DFT results

## 4H-silicon carbide (P6_3mc), P–Sc defect pair (P_C–Sc_Si), 4H polytype, charge +1, spin 1/2, on the quasi-cubic site of C and the quasi-cubic site of Si, about Cs symmetry, nucleus: Si with 4 C at 1.87 to 1.89 Å, 4.48 Å from the atom with the most spin, mean of 2 alike
r2SCAN on HSE06 geometries results
remark: the isotropic part lacks core polarization
isotropic hyperfine constant a(²⁹Si): -6.27 MHz
anisotropic part b of the silicon-29 hyperfine interaction (where A∥ = a + 2b): -2.46 MHz

## alpha-quartz SiO2 (P3221), S on O's site next to Zr on Si's site, charge +1, spin 1/2, about C1 symmetry, nucleus: Si with 3 O at 1.60 Å and 1 S at 2.13 Å, 2.13 Å from the atom with the most spin
DD-PBE0 on HSE06 geometries results
remark: the isotropic part lacks core polarization
isotropic hyperfine constant a(²⁹Si): 27.5 MHz
anisotropic part b of the silicon-29 hyperfine interaction (where A∥ = a + 2b): 0.60 MHz

## β-silicon nitride, Al–Si defect pair (Al_Si–Si_N), charge +1, spin 1/2, on the N site with 3 Si at a mean 1.73 Å, about C1 symmetry, nucleus: Si with 3 N at 1.71 to 1.73 Å and 1 Si at 2.21 Å, 2.21 Å from the atom with the most spin
PBEsol on HSE06 geometries results
remark: this charge is never the stable one; the isotropic part lacks core polarization
isotropic hyperfine constant a(²⁹Si): -20.6 MHz
anisotropic part b of the silicon-29 hyperfine interaction (where A∥ = a + 2b): -4.08 MHz

## tetragonal HfSiO4 (hafnium silicate) (I4_1/amd), Al–Si defect pair (Al_Si–Si_Hf), charge 0, spin 1/2, about C1 symmetry, nucleus: Si with 6 O at 1.78 to 1.93 Å and 1 Si at 2.62 Å, part of the defect, 1.78 Å from the atom with the most spin
PBEsol on HSE06 geometries results
remark: a lower, rearranged state exists; the isotropic part lacks core polarization
isotropic hyperfine constant a(²⁹Si): 17.9 MHz
anisotropic part b of the silicon-29 hyperfine interaction (where A∥ = a + 2b): -0.40 MHz

## o-hafnium oxide (Pca2_1), Si–O defect pair (Si_Hf–O_i), charge -1, spin 1/2, about C1 symmetry, nucleus: Si with 6 O at 1.75 to 2.00 Å, part of the defect, 1.76 Å from the atom with the most spin
HSE06 results
remark: this charge is never the stable one; the electron may be partly the host's own; the isotropic part lacks core polarization
isotropic hyperfine constant a(²⁹Si): 18.6 MHz
anisotropic part b of the silicon-29 hyperfine interaction (where A∥ = a + 2b): -0.89 MHz

## zinc-blende SiGe (F-43m), Nb on Si's site, an ordered alloy, charge -1, spin 1, about Td symmetry, nucleus: Si with 4 Ge at 2.39 to 2.40 Å, 7.87 Å from the atom with the most spin, mean of 12 alike
PBEsol on HSE06 geometries results
remark: the isotropic part lacks core polarization
isotropic hyperfine constant a(²⁹Si): -1.86 MHz
anisotropic part b of the silicon-29 hyperfine interaction (where A∥ = a + 2b): 0.09 MHz

## c-silicon, Be at an interstitial site, charge +1, spin 1/2, about D3d symmetry, nucleus: Si with 4 Si at 2.35 to 2.36 Å, 3.56 Å from the atom with the most spin, mean of 2 alike
r2SCAN on HSE06 geometries results
remark: the isotropic part lacks core polarization
isotropic hyperfine constant a(²⁹Si): -49.8 MHz
anisotropic part b of the silicon-29 hyperfine interaction (where A∥ = a + 2b): 0.35 MHz